NbSi2 (P6222), Co diffusion via vacancies, substitutional on the Si site, paired with V_Si by optB86b-vdW on r²SCAN geometries (remark: not checked against measurements; activation energies built on it missed their lab check) → activation energy for migration in the [001] direction 0.72 eV, E_m (3D), upper bound 1.05 eV, highest saddle-point energy for solute jumps, relative to the most stable solute–vacancy pair 0.71 eV
amorphous indium gallium zinc oxide with an atomic ratio of In:Ga:Zn = 2:3:1, Ga atom (bonded to 5 O; 3.95 Å from the defect) (the higher in coupling of 2 such) at an O vacancy holding one H (charge +1; as H on metal; the missing O was bonded to 1 In, 1 Ga and 1 Zn; nearest metals In at 1.7 Å, Zn at 2.1 Å, Ga at 2.4 Å, In at 3.2 Å and In at 3.4 Å) by r2SCAN (remark: such values missed their lab check; a learned potential made the glass; includes a lasting rearrangement of the glass) → C_Q (e²qQ/h) of ⁷¹Ga 16.8 MHz, EFG tensor asymmetry 0.76